| Crystal | Symmetry | System | Method | Result | experimental value |
|---|---|---|---|---|---|
| Cu2Al2Ge | #164 | - | DFT (r2SCAN) | calculated bandgap energy 0.00 eV | - |
| AcSnGe | Imma | (015) surface | DFT (r2SCAN) | WF 3.56 eV | - |
| NiPtSi2 | #31 | - | DFT (r2SCAN) | mass density 9.45 g/cm^3; energy above the convex hull of competing phases 21 meV atom⁻¹; total DOS at the Fermi energy 0.26 per eV per atom | - |
| Ba2La4O3N3 | #164 | (01-14)-oriented surface | r²SCAN+rVV10 | surface energy γ 0.74 J/m^2 | - |
| LiGe2(AsO4)3 | #167 | - | r²SCAN+rVV10 | mass density 4.24 g/cm^3; energy above the convex hull of competing phases 43 meV atom⁻¹; cohesive energy (E_coh) 4.53 eV per atom | - |
| Ni | Fm-3m | (111) surface | BEEF-vdW, on RPBE's structures | E_ads(H) from BEEF-vdW -0.31 eV; E_ads(S) from BEEF-vdW -1.82 eV; ΔE_H* − ΔE_S* from BEEF-vdW 1.51 eV | - |
| MnGa15As15Se | #8 | - | DFT (r2SCAN) | mean atomic volume 23.0 Å³/atom | - |
| LiCa2LaSeS3 | #62 | - | DFT (r2SCAN) | shear modulus μ 30 GPa; Young's modulus of elasticity 72 GPa | - |
| Cs3KAu4 | #123 | start: r²SCAN | GW (G0W0@r²SCAN) | calculated bandgap energy 1.51 eV | - |
| Ti2TaO2N | #38 | (010)-oriented surface | DFT-PBEsol | WF 3.93 eV | - |
| Gd2Ti2O7 | #227 | ion: Cu, by: interstitial, directions: 1 | HSE06 (on a learned potential's structures, which DFT didn't relax again where its forces were small, with any size correction from that potential's own relaxations, and in HSE06's lattice) | lowest barrier to long-range interstitial Cu migration with the HSE06 hybrid functional 1.42 eV | - |
| TaO2F | #187 | - | hybrid DFT (HSE06) | calculated bandgap energy 4.42 eV | TaO2F (Pm-3m): optical gap 4.1 eV (powder, diffuse reflectance) |